According to HSE06 hybrid DFT, the Mg_{Al}–H_{i} center in alpha-Al2O3 (#167) (charge +1, spin 1/2, about C1 symmetry, nucleus: Al with 6 O at 1.84 to 2.05 Å, 1.99 Å from the atom with the most spin) (remark: this charge is never the stable one; the isotropic part lacks core polarization) has a principal ²⁷Al hyperfine coupling of smallest magnitude of -10.9 MHz, an aluminum-27 A-tensor principal value ranked second by magnitude of -13.6 MHz and a ²⁷Al principal hyperfine constant Aii (largest in magnitude) of -13.8 MHz.